Relaxed structures from a DFT study of N at the coincidence interface of Cu(111) with Al-terminated α-Al2O3(0001)

They can include metastable forms and reference structures, such as a clean host or a free molecule. Learned potentials proposed many of the starting structures, and made any amorphous part.

A periodic cell (Al32Cu95NO48), relaxed in r2SCAN with the first 29 atoms held:
176
Lattice="8.8491 2.1896 0 -6.3208 6.5688 0 0 0 25.072" pbc="T T T"
O 0.329 1.472 20.946
O -5.209 5.547 20.946
O 1.09 8.306 20.946
O -2.054 2.278 20.986
O 4.766 2.576 20.965
O 2.378 3.343 20.965
O -0.176 3.919 20.971
O -2.837 4.761 20.971
O 4.236 5.027 20.965
O 1.584 5.838 20.986
O -0.777 6.645 20.971
O -3.319 7.209 20.986
Al 1.89 1.812 21.514
Al 6.335 2.918 21.514
Al -1.263 5.108 21.515
Al 3.155 6.215 21.514
Cu -2.489 2.88 23.58
Cu 0.013 2.957 23.582
Cu -3.765 5.079 23.582
Cu 1.279 5.161 23.58
Cu -2.58 7.284 23.58
Cu -0.038 7.289 23.582
Cu 2.517 2.939 23.73
Cu 5.046 2.898 23.73
Cu 3.817 5.109 23.73
Cu 1.235 0.764 23.788
Cu 7.571 2.875 23.788
Cu 2.574 7.307 23.788
Cu -1.263 5.108 23.91
Cu -1.25 2.213 0.635
Cu 3.778 2.179 0.648
Cu 2.531 4.393 0.649
Cu 5.071 4.366 0.649
Cu -3.775 6.541 0.635
Cu 1.236 6.564 0.635
Cu 1.248 2.206 0.674
Cu 6.314 2.163 0.674
Cu -2.557 4.338 0.675
Cu 0.048 4.369 0.675
Cu -6.32 6.567 0.721
Cu -1.279 6.611 0.676
Cu 3.818 6.571 0.674
Cu 2.522 1.443 2.693
Cu 0.001 1.462 2.722
Cu 5.047 1.463 2.723
Cu -1.261 3.648 2.705
Cu 1.277 3.643 2.724
Cu 3.791 3.641 2.695
Cu 6.33 3.642 2.693
Cu -5.051 5.825 2.72
Cu -2.526 5.825 2.704
Cu -0.009 5.831 2.706
Cu 2.522 5.84 2.693
Cu 5.049 5.819 2.723
Cu 1.254 8.017 2.72
Cu 1.265 0.718 4.763
Cu -2.528 2.91 4.76
Cu -0.005 2.917 4.764
Cu 2.531 2.908 4.757
Cu 5.052 2.918 4.756
Cu 7.582 2.917 4.763
Cu -3.792 5.098 4.765
Cu -1.267 5.101 4.775
Cu 1.259 5.105 4.76
Cu 3.783 5.096 4.756
Cu -2.534 7.287 4.761
Cu -0.007 7.288 4.764
Cu 2.519 7.289 4.763
Cu -1.272 2.185 6.831
Cu 1.264 2.175 6.798
Cu 3.781 2.178 6.81
Cu 6.313 2.186 6.799
Cu -2.538 4.37 6.825
Cu -0.007 4.363 6.826
Cu 2.524 4.371 6.811
Cu 5.053 4.364 6.81
Cu -3.792 6.554 6.83
Cu -1.268 6.559 6.825
Cu 1.252 6.552 6.83
Cu 3.78 6.553 6.797
Cu 2.521 8.746 6.807
Cu 0.01 1.442 8.841
Cu 5.034 1.468 8.839
Cu 1.287 3.635 8.838
Cu -5.073 5.807 8.842
Cu 5.036 5.799 8.838
Cu 1.247 8.028 8.843
Cu 2.527 1.439 8.895
Cu 3.786 3.633 8.851
Cu 6.316 3.643 8.897
Cu -1.308 3.651 8.896
Cu -2.501 5.845 8.898
Cu -0.004 5.781 8.896
Cu 2.512 5.821 8.892
Cu 0.056 2.966 10.78
Cu -3.772 5.006 10.787
Cu -0.096 7.296 10.785
Cu 1.361 0.704 10.939
Cu 2.528 2.915 10.932
Cu 5.037 2.898 10.931
Cu 7.535 2.998 10.943
Cu 3.794 5.082 10.925
Cu 2.465 7.195 10.938
Cu -2.562 2.919 11.058
Cu -1.272 5.087 11.133
Cu 1.255 5.061 11.059
Cu -2.506 7.295 11.055
N 2.524 8.738 11.991
Cu -0.873 2.54 12.828
Cu 3.791 3.645 12.846
Cu -3.692 6.048 12.829
Cu 0.781 6.738 12.827
Al -3.177 3.303 13.663
Al 1.256 4.354 13.663
Al -1.869 7.666 13.661
Al -6.32 6.568 13.808
O 3.374 2.273 14.343
O 0.753 2.836 14.294
O 5.192 3.972 14.343
O -4.24 4.497 14.294
O 2.813 4.699 14.344
O -0.304 7.991 14.294
O -1.082 1.199 14.397
O -1.638 3.625 14.392
O 0.208 5.527 14.389
O -2.361 6.173 14.39
O -4.74 6.905 14.399
O 2.032 7.221 14.403
Al 1.896 1.841 15.297
Al 6.307 2.909 15.296
Al -1.263 5.109 15.325
Al 3.176 6.194 15.298
Al -0.646 2.552 15.638
Al 3.793 3.648 15.629
Al -3.786 5.851 15.639
Al 0.641 6.921 15.639
O 4.942 2.572 16.54
O 2.286 3.191 16.54
O 4.151 5.181 16.54
O 2.883 0.814 16.565
O 0.52 1.49 16.551
O 7.299 1.894 16.551
O -0.284 4.08 16.563
O 6.703 4.277 16.565
O -2.644 4.774 16.563
O 1.794 5.854 16.566
O -0.863 6.47 16.563
O 3.561 7.562 16.552
Al -3.161 3.285 17.47
Al 1.265 4.376 17.47
Al -6.32 6.568 17.46
Al -1.894 7.663 17.47
Al 1.9 1.822 17.907
Al 6.321 2.922 17.907
Al -1.263 5.108 17.92
Al 3.159 6.201 17.908
O -0.975 1.038 18.762
O 3.451 2.132 18.771
O 0.856 3.015 18.764
O -1.777 3.611 18.776
O 5.278 4.11 18.771
O -4.136 4.319 18.764
O 2.651 4.703 18.771
O 0.29 5.412 18.776
O -2.303 6.302 18.776
O -4.932 6.894 18.762
O 2.117 7.393 18.762
O -0.511 7.99 18.764
Al -0.634 2.554 19.801
Al 3.793 3.648 19.81
Al -3.79 5.84 19.801
Al 0.634 6.931 19.801
Al 4.432 1.1 20.041
Al 1.267 4.37 20.041
Al 5.681 5.476 20.041
Al -6.32 6.568 20.024

A periodic cell (Al32Cu95NO48), relaxed in r2SCAN with the first 29 atoms held:
176
Lattice="8.8491 2.1896 0 -6.3208 6.5688 0 0 0 25.072" pbc="T T T"
O 0.329 1.472 20.946
O -5.209 5.547 20.946
O 1.09 8.306 20.946
O -2.054 2.278 20.986
O 4.766 2.576 20.965
O 2.378 3.343 20.965
O -0.176 3.919 20.971
O -2.837 4.761 20.971
O 4.236 5.027 20.965
O 1.584 5.838 20.986
O -0.777 6.645 20.971
O -3.319 7.209 20.986
Al 1.89 1.812 21.514
Al 6.335 2.918 21.514
Al -1.263 5.108 21.515
Al 3.155 6.215 21.514
Cu -2.489 2.88 23.58
Cu 0.013 2.957 23.582
Cu -3.765 5.079 23.582
Cu 1.279 5.161 23.58
Cu -2.58 7.284 23.58
Cu -0.038 7.289 23.582
Cu 2.517 2.939 23.73
Cu 5.046 2.898 23.73
Cu 3.817 5.109 23.73
Cu 1.235 0.764 23.788
Cu 7.571 2.875 23.788
Cu 2.574 7.307 23.788
Cu -1.263 5.108 23.91
Cu -1.251 2.229 0.636
Cu 2.531 4.41 0.65
Cu -3.776 6.558 0.638
Cu 1.234 6.582 0.637
Cu -0.001 0.012 0.721
Cu 1.245 2.221 0.674
Cu 3.776 2.196 0.653
Cu 6.314 2.18 0.68
Cu -2.561 4.354 0.673
Cu 0.048 4.387 0.677
Cu 5.07 4.38 0.651
Cu -1.281 6.628 0.671
Cu 3.817 6.588 0.676
Cu -0.006 1.489 2.727
Cu 2.516 1.476 2.697
Cu 5.045 1.493 2.725
Cu -1.264 3.679 2.703
Cu 1.273 3.673 2.722
Cu 3.789 3.673 2.705
Cu 6.326 3.67 2.7
Cu 5.047 5.85 2.722
Cu -5.054 5.86 2.725
Cu -2.528 5.855 2.698
Cu -0.009 5.865 2.704
Cu 2.523 5.871 2.698
Cu 1.255 8.049 2.727
Cu 1.253 0.766 4.78
Cu -2.53 2.954 4.758
Cu -0.011 2.96 4.764
Cu 2.519 2.955 4.766
Cu 5.049 2.958 4.772
Cu 7.576 2.958 4.781
Cu -3.795 5.148 4.757
Cu -1.272 5.15 4.765
Cu 3.786 5.144 4.768
Cu 1.259 5.153 4.756
Cu -2.546 7.333 4.751
Cu -0.006 7.336 4.767
Cu 2.521 7.338 4.773
Cu -0.019 0.043 6.843
Cu -1.277 2.238 6.839
Cu 1.241 2.235 6.822
Cu 3.761 2.235 6.811
Cu 6.311 2.233 6.834
Cu -2.542 4.429 6.806
Cu -0.015 4.431 6.802
Cu 2.529 4.439 6.812
Cu 5.061 4.415 6.824
Cu -3.808 6.62 6.832
Cu -1.283 6.63 6.799
Cu 1.258 6.617 6.829
Cu 3.792 6.626 6.808
Cu 4.996 1.536 8.843
Cu 1.266 3.737 8.813
Cu -0.041 5.898 8.834
Cu 5.058 5.862 8.842
Cu -0.013 1.5 8.904
Cu 2.49 1.517 8.917
Cu -1.306 3.716 8.871
Cu 3.782 3.707 8.861
Cu 6.337 3.685 8.926
Cu -5.079 5.904 8.888
Cu -2.528 5.916 8.857
Cu 2.55 5.931 8.885
Cu 1.255 8.08 8.912
Cu 0.012 3.033 10.801
Cu -3.783 5.09 10.787
Cu -0.126 7.421 10.804
Cu 2.541 2.984 10.932
Cu 5.043 2.965 10.918
Cu 3.84 5.183 10.941
Cu 1.235 5.385 10.886
Cu -1.327 5.206 10.978
Cu 1.243 0.754 11.063
Cu -2.535 2.955 11.06
Cu 7.593 2.96 11.067
Cu -2.569 7.363 11.056
Cu 2.545 7.426 11.069
N 1.24 3.874 11.971
Cu 3.841 3.647 12.848
Cu -3.796 6.08 12.836
Cu 0.826 6.945 12.827
Cu -0.842 2.439 12.851
Al 0.007 0.004 13.651
Al 4.441 1.102 13.661
Al 5.67 5.484 13.656
Al 1.247 4.297 13.758
O -1.62 3.611 14.346
O -4.235 4.488 14.302
O 0.205 5.558 14.331
O -2.38 6.16 14.348
O -0.323 7.992 14.318
O -1.067 1.155 14.371
O 3.362 2.268 14.352
O 0.738 2.82 14.447
O 5.202 3.97 14.361
O 2.824 4.701 14.355
O -4.778 6.903 14.379
O 2.056 7.255 14.367
Al 1.9 1.818 15.331
Al 6.314 2.905 15.302
Al -1.257 5.105 15.288
Al 3.175 6.194 15.291
Al 3.791 3.647 15.635
Al -3.788 5.831 15.628
Al 0.635 6.922 15.622
Al -0.626 2.539 15.66
O 7.301 1.887 16.548
O 4.944 2.571 16.547
O -2.637 4.761 16.54
O 4.151 5.18 16.547
O 1.788 5.854 16.545
O -0.87 6.467 16.542
O 3.559 7.554 16.547
O 2.883 0.792 16.557
O 0.523 1.47 16.587
O 2.301 3.179 16.57
O -0.286 4.088 16.56
O 6.713 4.271 16.556
Al -3.157 3.281 17.465
Al 1.266 4.375 17.469
Al -1.894 7.657 17.465
Al 2.528 8.743 17.463
Al 1.895 1.817 17.922
Al 6.321 2.915 17.909
Al -1.261 5.105 17.905
Al 3.165 6.196 17.904
O -0.978 1.032 18.766
O 3.452 2.125 18.774
O 0.854 3.016 18.77
O -1.776 3.609 18.769
O 5.28 4.108 18.77
O -4.131 4.318 18.761
O 2.651 4.704 18.771
O 0.29 5.412 18.771
O -2.301 6.296 18.769
O -4.93 6.886 18.769
O 2.119 7.386 18.759
O -0.51 7.984 18.762
Al -0.635 2.552 19.801
Al 3.794 3.647 19.81
Al -3.789 5.838 19.801
Al 0.635 6.929 19.8
Al 4.433 1.099 20.039
Al 1.266 4.37 20.04
Al 5.681 5.475 20.039
Al -6.319 6.567 20.026

A periodic cell (Al32Cu95NO48), relaxed in r2SCAN with the first 29 atoms held:
176
Lattice="8.8491 2.1896 0 -6.3208 6.5688 0 0 0 25.072" pbc="T T T"
O 0.329 1.472 20.946
O -5.209 5.547 20.946
O 1.09 8.306 20.946
O -2.054 2.278 20.986
O 4.766 2.576 20.965
O 2.378 3.343 20.965
O -0.176 3.919 20.971
O -2.837 4.761 20.971
O 4.236 5.027 20.965
O 1.584 5.838 20.986
O -0.777 6.645 20.971
O -3.319 7.209 20.986
Al 1.89 1.812 21.514
Al 6.335 2.918 21.514
Al -1.263 5.108 21.515
Al 3.155 6.215 21.514
Cu -2.489 2.88 23.58
Cu 0.013 2.957 23.582
Cu -3.765 5.079 23.582
Cu 1.279 5.161 23.58
Cu -2.58 7.284 23.58
Cu -0.038 7.289 23.582
Cu 2.517 2.939 23.73
Cu 5.046 2.898 23.73
Cu 3.817 5.109 23.73
Cu 1.235 0.764 23.788
Cu 7.571 2.875 23.788
Cu 2.574 7.307 23.788
Cu -1.263 5.108 23.91
Cu -1.222 2.188 0.639
Cu 5.096 4.342 0.649
Cu -3.75 6.516 0.633
Cu 1.263 6.536 0.643
Cu 6.339 2.135 0.674
Cu 1.275 2.18 0.681
Cu 3.801 2.155 0.65
Cu -2.533 4.311 0.675
Cu 0.072 4.344 0.668
Cu 2.559 4.367 0.656
Cu -6.296 6.543 0.722
Cu 3.841 6.549 0.676
Cu -1.255 6.587 0.68
Cu 0.047 1.413 2.73
Cu 2.568 1.398 2.697
Cu 5.097 1.413 2.725
Cu -1.214 3.6 2.703
Cu 1.324 3.598 2.723
Cu 3.842 3.594 2.704
Cu 6.376 3.59 2.693
Cu -5.006 5.781 2.726
Cu -2.48 5.776 2.704
Cu 0.038 5.783 2.707
Cu 2.573 5.793 2.704
Cu 5.098 5.771 2.726
Cu 1.306 7.968 2.726
Cu 1.332 0.652 4.777
Cu -2.455 2.834 4.754
Cu 0.064 2.847 4.764
Cu 2.597 2.845 4.764
Cu 5.125 2.84 4.763
Cu 7.654 2.841 4.775
Cu -3.726 5.029 4.767
Cu -1.199 5.026 4.772
Cu 1.331 5.04 4.765
Cu 3.856 5.029 4.771
Cu -2.471 7.217 4.754
Cu 0.066 7.215 4.768
Cu 2.594 7.219 4.783
Cu -1.175 2.082 6.832
Cu 1.345 2.096 6.813
Cu 3.864 2.086 6.805
Cu 6.412 2.082 6.818
Cu -2.448 4.262 6.809
Cu 0.09 4.272 6.819
Cu 2.615 4.294 6.829
Cu 5.15 4.261 6.806
Cu -3.707 6.459 6.836
Cu -1.183 6.462 6.803
Cu 1.35 6.468 6.849
Cu 3.879 6.463 6.834
Cu 2.619 8.655 6.836
Cu 5.126 1.335 8.818
Cu 3.896 3.524 8.85
Cu 5.165 5.658 8.844
Cu 0.117 1.327 8.884
Cu 2.601 1.328 8.872
Cu -1.169 3.523 8.866
Cu 1.408 3.547 8.881
Cu 6.456 3.514 8.903
Cu -4.956 5.697 8.904
Cu -2.404 5.681 8.857
Cu 0.098 5.676 8.859
Cu 2.63 5.739 8.943
Cu 1.388 7.929 8.898
Cu 0.052 7.151 10.746
Cu 0.189 2.82 10.814
Cu -3.658 4.838 10.828
Cu 2.625 2.743 10.944
Cu 5.279 2.804 10.882
Cu 3.925 4.983 10.931
Cu -2.498 6.995 10.902
Cu 1.324 0.552 10.99
Cu -2.391 2.773 11.015
Cu -1.115 4.917 11.023
Cu 7.75 2.792 11.104
Cu 1.393 4.987 11.087
Cu 2.637 7.191 11.106
N 4.095 1.918 12.027
Cu -0.81 2.464 12.842
Cu -3.896 5.939 12.824
Cu 0.882 6.79 12.829
Cu 3.684 3.612 12.912
Al -0.008 0.014 13.644
Al 5.668 5.485 13.648
Al 4.415 1.175 13.727
Al 1.232 4.364 13.656
O 0.751 2.856 14.324
O -1.627 3.629 14.342
O -4.234 4.481 14.33
O 2.804 4.72 14.319
O -2.394 6.178 14.304
O -0.311 7.998 14.327
O -1.069 1.179 14.37
O 5.188 3.979 14.357
O 0.201 5.561 14.353
O -4.782 6.924 14.357
O 2.055 7.27 14.375
O 3.356 2.295 14.506
Al 1.865 1.842 15.332
Al 6.308 2.92 15.299
Al -1.282 5.132 15.279
Al 3.166 6.209 15.299
Al -0.65 2.57 15.632
Al -3.799 5.855 15.621
Al 0.626 6.947 15.624
Al 3.783 3.65 15.68
O -0.294 4.103 16.542
O 6.704 4.29 16.55
O -2.649 4.78 16.535
O 1.781 5.867 16.541
O -0.884 6.483 16.538
O 3.552 7.571 16.546
O 2.859 0.804 16.572
O 0.502 1.499 16.555
O 7.297 1.905 16.552
O 4.949 2.587 16.574
O 2.267 3.204 16.581
O 4.136 5.192 16.552
Al -0.005 0.004 17.458
Al 4.415 1.098 17.471
Al -3.162 3.294 17.464
Al 1.248 4.394 17.472
Al 1.889 1.835 17.923
Al 6.316 2.922 17.911
Al -1.271 5.116 17.9
Al 3.157 6.208 17.909
O -0.981 1.042 18.763
O 3.446 2.134 18.776
O 0.843 3.025 18.77
O -1.78 3.618 18.765
O 5.276 4.118 18.77
O -4.136 4.326 18.76
O 2.644 4.713 18.773
O 0.282 5.42 18.766
O -2.307 6.303 18.77
O -4.938 6.898 18.764
O 2.113 7.396 18.759
O -0.514 7.989 18.766
Al -0.638 2.556 19.802
Al 3.792 3.652 19.812
Al -3.792 5.843 19.801
Al 0.632 6.933 19.802
Al -0.001 0.001 20.025
Al 4.432 1.101 20.042
Al 1.265 4.371 20.042
Al 5.68 5.478 20.039

A periodic cell (Al32Cu95NO48), relaxed in r2SCAN with the first 29 atoms held:
176
Lattice="8.8491 2.1896 0 -6.3208 6.5688 0 0 0 25.072" pbc="T T T"
O 0.329 1.472 20.946
O -5.209 5.547 20.946
O 1.09 8.306 20.946
O -2.054 2.278 20.986
O 4.766 2.576 20.965
O 2.378 3.343 20.965
O -0.176 3.919 20.971
O -2.837 4.761 20.971
O 4.236 5.027 20.965
O 1.584 5.838 20.986
O -0.777 6.645 20.971
O -3.319 7.209 20.986
Al 1.89 1.812 21.514
Al 6.335 2.918 21.514
Al -1.263 5.108 21.515
Al 3.155 6.215 21.514
Cu -2.489 2.88 23.58
Cu 0.013 2.957 23.582
Cu -3.765 5.079 23.582
Cu 1.279 5.161 23.58
Cu -2.58 7.284 23.58
Cu -0.038 7.289 23.582
Cu 2.517 2.939 23.73
Cu 5.046 2.898 23.73
Cu 3.817 5.109 23.73
Cu 1.235 0.764 23.788
Cu 7.571 2.875 23.788
Cu 2.574 7.307 23.788
Cu -1.263 5.108 23.91
Cu -1.226 2.192 0.641
Cu -3.755 6.52 0.636
Cu 1.258 6.542 0.639
Cu 6.335 2.141 0.679
Cu 1.27 2.184 0.681
Cu 3.798 2.157 0.653
Cu -2.537 4.315 0.676
Cu 0.067 4.35 0.673
Cu 5.092 4.345 0.653
Cu 2.555 4.372 0.654
Cu -1.259 6.591 0.682
Cu 3.838 6.552 0.677
Cu 2.549 8.736 0.723
Cu 0.039 1.419 2.731
Cu 2.561 1.404 2.702
Cu 5.09 1.424 2.734
Cu -1.223 3.608 2.708
Cu 1.316 3.603 2.724
Cu 3.834 3.601 2.705
Cu 6.369 3.6 2.704
Cu -5.011 5.789 2.727
Cu -2.486 5.785 2.705
Cu 0.034 5.794 2.709
Cu 2.566 5.798 2.701
Cu 5.09 5.78 2.729
Cu 1.3 7.976 2.729
Cu 1.321 0.657 4.78
Cu -2.468 2.852 4.772
Cu 0.05 2.855 4.766
Cu 2.585 2.85 4.767
Cu 5.115 2.857 4.779
Cu 7.641 2.851 4.782
Cu -3.732 5.045 4.77
Cu -1.208 5.046 4.772
Cu 1.321 5.047 4.761
Cu 3.849 5.037 4.771
Cu -2.479 7.229 4.765
Cu 0.057 7.233 4.776
Cu 2.587 7.227 4.776
Cu -1.196 2.096 6.846
Cu 1.328 2.097 6.809
Cu 3.847 2.104 6.822
Cu 6.397 2.104 6.842
Cu -2.452 4.302 6.824
Cu 0.07 4.288 6.81
Cu 2.609 4.303 6.819
Cu 5.143 4.284 6.839
Cu -1.195 6.49 6.818
Cu 1.34 6.477 6.833
Cu 3.88 6.479 6.819
Cu 2.604 8.653 6.832
Cu -3.716 6.482 6.851
Cu 5.093 1.378 8.848
Cu 1.378 3.558 8.823
Cu 0.083 5.709 8.846
Cu 0.089 1.298 8.863
Cu 2.585 1.351 8.91
Cu -1.198 3.544 8.881
Cu 3.892 3.552 8.873
Cu -4.955 5.714 8.897
Cu -2.395 5.75 8.918
Cu 5.179 5.713 8.859
Cu 2.647 5.763 8.902
Cu 1.366 7.915 8.893
Cu 6.433 3.514 8.969
Cu 0.191 2.699 10.74
Cu -3.63 4.908 10.849
Cu -0.01 7.219 10.752
Cu 2.653 2.81 10.908
Cu 3.95 5.016 10.924
Cu 1.448 5.095 10.93
Cu 1.361 0.555 11.011
Cu 5.128 2.767 11.015
Cu -2.451 2.75 11.057
Cu 7.699 2.749 11.129
Cu -1.149 4.99 11.088
Cu -2.463 7.179 11.066
Cu 2.653 7.216 11.071
N 0.296 4.07 12.042
Cu 3.805 3.636 12.849
Cu -3.791 6.024 12.849
Cu 0.863 7.045 12.823
Cu -0.713 2.543 12.877
Al 0.005 0.025 13.645
Al 4.432 1.114 13.654
Al -3.181 3.312 13.656
Al 1.15 4.366 13.708
O -1.084 1.201 14.318
O -4.25 4.498 14.304
O 2.768 4.717 14.289
O -0.335 8.025 14.309
O 3.354 2.283 14.35
O 0.75 2.861 14.439
O -1.64 3.638 14.381
O 5.179 3.995 14.358
O 0.185 5.62 14.383
O -2.397 6.183 14.361
O -4.783 6.926 14.369
O 2.049 7.292 14.389
Al 1.892 1.837 15.326
Al 6.305 2.935 15.288
Al -1.274 5.136 15.31
Al 3.152 6.199 15.277
Al 3.778 3.656 15.623
Al -3.805 5.846 15.634
Al 0.621 6.946 15.633
Al -0.636 2.571 15.661
O 7.295 1.914 16.538
O 4.936 2.587 16.541
O 4.136 5.19 16.528
O 1.781 5.867 16.546
O 3.548 7.565 16.546
O 2.87 0.811 16.558
O 0.511 1.487 16.572
O 2.291 3.196 16.563
O -0.296 4.106 16.571
O 6.705 4.287 16.55
O -2.653 4.782 16.553
O -0.881 6.489 16.561
Al 4.416 1.106 17.468
Al 8.843 2.188 17.46
Al -3.169 3.293 17.461
Al 1.26 4.389 17.47
Al 1.889 1.828 17.919
Al 6.315 2.925 17.904
Al -1.269 5.117 17.916
Al 3.155 6.207 17.898
O -0.982 1.04 18.763
O 3.446 2.134 18.773
O 0.849 3.023 18.767
O -1.782 3.615 18.771
O 5.273 4.116 18.764
O -4.139 4.322 18.759
O 2.647 4.711 18.769
O 0.286 5.419 18.775
O -2.309 6.306 18.775
O -4.935 6.894 18.766
O 2.112 7.396 18.756
O -0.514 7.995 18.762
Al -0.637 2.555 19.801
Al 3.791 3.651 19.81
Al -3.792 5.841 19.802
Al 0.632 6.933 19.801
Al 0 0.001 20.025
Al 4.431 1.101 20.041
Al 1.266 4.372 20.041
Al 5.68 5.477 20.038

A periodic cell (Al32Cu95NO48), relaxed in r2SCAN with the first 29 atoms held:
176
Lattice="8.8491 2.1896 0 -6.3208 6.5688 0 0 0 25.072" pbc="T T T"
O 0.329 1.472 20.946
O -5.209 5.547 20.946
O 1.09 8.306 20.946
O -2.054 2.278 20.986
O 4.766 2.576 20.965
O 2.378 3.343 20.965
O -0.176 3.919 20.971
O -2.837 4.761 20.971
O 4.236 5.027 20.965
O 1.584 5.838 20.986
O -0.777 6.645 20.971
O -3.319 7.209 20.986
Al 1.89 1.812 21.514
Al 6.335 2.918 21.514
Al -1.263 5.108 21.515
Al 3.155 6.215 21.514
Cu -2.489 2.88 23.58
Cu 0.013 2.957 23.582
Cu -3.765 5.079 23.582
Cu 1.279 5.161 23.58
Cu -2.58 7.284 23.58
Cu -0.038 7.289 23.582
Cu 2.517 2.939 23.73
Cu 5.046 2.898 23.73
Cu 3.817 5.109 23.73
Cu 1.235 0.764 23.788
Cu 7.571 2.875 23.788
Cu 2.574 7.307 23.788
Cu -1.263 5.108 23.91
Cu 3.776 2.13 0.646
Cu -1.251 2.167 0.642
Cu -3.778 6.491 0.634
Cu 1.234 6.515 0.634
Cu 6.312 2.114 0.672
Cu 1.248 2.159 0.681
Cu -2.558 4.29 0.671
Cu 0.044 4.32 0.673
Cu 2.531 4.347 0.652
Cu 5.067 4.319 0.654
Cu 3.814 6.525 0.677
Cu -1.282 6.565 0.686
Cu 2.528 8.711 0.721
Cu -0.005 1.369 2.728
Cu 2.519 1.351 2.697
Cu 5.043 1.374 2.729
Cu 3.786 3.549 2.699
Cu -1.266 3.556 2.71
Cu 1.272 3.55 2.724
Cu 6.324 3.551 2.698
Cu -5.055 5.736 2.725
Cu -2.53 5.734 2.707
Cu -0.013 5.741 2.707
Cu 2.519 5.75 2.696
Cu 5.046 5.729 2.725
Cu 1.253 7.926 2.72
Cu 1.258 0.584 4.772
Cu -2.535 2.779 4.771
Cu -0.011 2.779 4.769
Cu 2.522 2.772 4.766
Cu 5.047 2.785 4.761
Cu 7.575 2.783 4.774
Cu -3.795 4.967 4.77
Cu -1.272 4.967 4.78
Cu 1.253 4.968 4.754
Cu 3.776 4.961 4.759
Cu -2.542 7.152 4.766
Cu -0.012 7.155 4.764
Cu 2.516 7.153 4.767
Cu -1.283 2.01 6.843
Cu 1.252 1.998 6.817
Cu 3.775 2.005 6.815
Cu 6.302 2.011 6.809
Cu -2.538 4.201 6.842
Cu -0.013 4.18 6.819
Cu 2.508 4.192 6.816
Cu 5.041 4.189 6.817
Cu -3.803 6.38 6.844
Cu -1.278 6.387 6.828
Cu 1.24 6.369 6.815
Cu 3.784 6.378 6.801
Cu 2.515 8.558 6.813
Cu -0.014 1.195 8.836
Cu 1.228 7.785 8.835
Cu 2.513 1.24 8.898
Cu 5.013 1.254 8.852
Cu -1.297 3.417 8.924
Cu 1.261 3.429 8.879
Cu 3.769 3.425 8.859
Cu 6.294 3.417 8.91
Cu -5.067 5.585 8.871
Cu -2.512 5.628 8.921
Cu -0.025 5.558 8.865
Cu 2.505 5.613 8.863
Cu 5.051 5.593 8.855
Cu 0.088 2.611 10.824
Cu -0.133 6.996 10.777
Cu 1.348 0.394 10.944
Cu 7.45 2.542 10.934
Cu -3.774 4.77 10.87
Cu 3.784 4.884 10.882
Cu 2.485 7.006 10.912
Cu 4.989 2.622 10.974
Cu 2.546 2.705 10.96
Cu -2.528 7.033 11.035
Cu -1.266 4.771 11.08
Cu 6.256 4.83 11.073
Cu 1.244 4.859 11.079
N -0.059 1.031 12.053
Cu 0.903 6.75 12.787
Cu -0.853 2.564 12.93
Cu 3.795 3.609 12.85
Cu -3.709 5.96 12.86
Al 4.463 1.127 13.647
Al 5.646 5.504 13.63
Al 0.013 0.137 13.713
Al 1.271 4.372 13.683
O -1.636 3.657 14.328
O -4.223 4.515 14.315
O 2.83 4.736 14.337
O 2.073 7.312 14.303
O -0.305 8.027 14.309
O 3.379 2.293 14.354
O 0.764 2.885 14.374
O 5.199 3.997 14.354
O 0.221 5.574 14.362
O -2.356 6.199 14.367
O -4.735 6.93 14.384
O -1.071 1.224 14.491
Al 1.908 1.856 15.314
Al 6.3 2.935 15.321
Al -1.253 5.137 15.302
Al 3.168 6.244 15.277
Al 3.794 3.682 15.635
Al -3.783 5.872 15.637
Al 0.634 6.967 15.607
Al -0.633 2.566 15.686
O -2.635 4.787 16.543
O 4.146 5.215 16.54
O 1.789 5.888 16.527
O -0.862 6.493 16.547
O 3.556 7.588 16.54
O 2.888 0.828 16.564
O 0.536 1.507 16.58
O 7.296 1.909 16.561
O 4.939 2.6 16.554
O 2.298 3.213 16.552
O -0.284 4.11 16.556
O 6.702 4.305 16.584
Al -0.001 0.013 17.464
Al 4.432 1.11 17.469
Al -3.165 3.308 17.473
Al 1.27 4.404 17.462
Al 1.9 1.836 17.918
Al 6.319 2.937 17.919
Al -1.262 5.123 17.912
Al 3.162 6.218 17.897
O -0.975 1.047 18.767
O 3.452 2.14 18.775
O 0.854 3.031 18.764
O -1.776 3.626 18.775
O 5.274 4.124 18.776
O -4.134 4.333 18.76
O 2.65 4.72 18.764
O 0.293 5.425 18.767
O -2.302 6.311 18.77
O -4.93 6.901 18.767
O 2.118 7.401 18.758
O -0.511 7.999 18.766
Al -0.634 2.56 19.803
Al 3.792 3.654 19.812
Al -3.789 5.845 19.803
Al 0.635 6.936 19.801
Al 0.002 0.001 20.026
Al 4.432 1.103 20.042
Al 1.266 4.373 20.038
Al 5.681 5.479 20.042
